* Hf5TiRh4 in P4/mmm, (110) surface, 9.2 Å film: r2SCAN surface energy per unit area 1.68 J/m2
* zircon-type CrLuO4(1 1 0), 4.9 Å film: HSE06 (remark: doubtful: it includes the strain energy of another functional's geometry) surface energy per unit area 0.67 J/m2
* Sn3Ge4C(11-20) in P3m1, no. 156, 10.1 Å film: PBEsol surface energy per unit area 0.56 J/m2
* TiScN(1 0 0) in Pnma, no. 62, 10.6 Å film: vdW-DF-cx (remark: doubtful: it includes the strain energy of another functional's geometry) surface energy per unit area 2.01 J/m2
* Cu4Pt(1 1 0) in I4/mmm, no. 139, 7.7 Å film: SG4 (remark: doubtful: it includes the strain energy of another functional's geometry) surface energy per unit area 1.94 J/m2
* Hf2TiCrC4 in C2/m, (010) surface, 4.7 Å film: PBEsol surface energy per unit area 3.39 J/m2
* AlAg2(1 0 0) in C2/m, no. 12, 19.8 Å film: OFR2 (remark: doubtful: it includes the strain energy of another functional's geometry) surface energy per unit area 1.11 J/m2
* BiMgO3(11-20) in R-3, no. 148, 5.6 Å film: r2SCAN surface energy per unit area 0.56 J/m2
* TaYN2(11-20) in P63/mmc, no. 194, 7.9 Å film: r2SCAN surface energy per unit area 2.33 J/m2
* NaSO2(0 0 1) in P2/c, no. 13, 11.5 Å film: LDA (remark: doubtful: it includes the strain energy of another functional's geometry) surface energy per unit area 0.64 J/m2
* CdHgS2 in P3m1, (11-20) surface, 6.2 Å film: HSE06 (remark: doubtful: it includes the strain energy of another functional's geometry) surface energy per unit area 0.29 J/m2
* Zn5S4Te in I-4, (100) surface, 17.4 Å film: PBEsol+D3 (remark: doubtful: it includes the strain energy of another functional's geometry) surface energy per unit area 1.24 J/m2